Simulation summary

tetragonal Sc5Au4Sn (space group P4/mmm) / r2SCAN / magnetic moment per atom: 0.03 μB/atom
monoclinic FeAsO2Cl (space group P21/m) / r2SCAN+U / magnetic moment per atom: 0.00 μB/atom
monoclinic Tl2PaSb2S6 (space group C2/m) / r2SCAN+rVV10 / magnetic moment per atom: 0.09 μB/atom
La4AuGe3 (space group Pmm2) / r2SCAN / magnetic moment per atom: 0.07 μB/atom
orthorhombic LaCrB4 (space group Pbam) / r2SCAN / magnetic moment per atom: 0.00 μB/atom
monoclinic MgCoMn3O8 (space group C2/m) / r2SCAN+U / magnetic moment per atom: 0.62 μB/atom
monoclinic In2NpBr6 (space group P21/c) / r2SCAN+rVV10 / magnetic moment per atom: 0.33 μB/atom
triclinic C26H24CuF2N4O8 (space group P-1) / r2SCAN+rVV10 / magnetic moment per atom: 0.02 μB/atom
Cr2CoB2 (space group P4/mbm) / r2SCAN / magnetic moment per atom: 0.93 μB/atom
cubic TaCoIrAl (space group F-43m) / r2SCAN / magnetic moment per atom: 0.50 μB/atom
monoclinic Rb2KVCl6 (space group C2/m) / r2SCAN+U+rVV10 / magnetic moment per atom: 0.20 μB/atom
Ba2Sr5Ca3 (space group C2/m) / r2SCAN / magnetic moment per atom: 0.00 μB/atom
tetragonal Ni12CuZn3 (space group P4/mmm) / r2SCAN / magnetic moment per atom: 0.38 μB/atom
tetragonal Ta5Mn4Fe (space group P4/mmm) / r2SCAN / magnetic moment per atom: 0.08 μB/atom
orthorhombic Sc6Fe2Bi (space group Immm) / r2SCAN / magnetic moment per atom: 0.15 μB/atom
tetragonal Nb2Co2Zn (space group P4/mbm) / r2SCAN / magnetic moment per atom: 0.00 μB/atom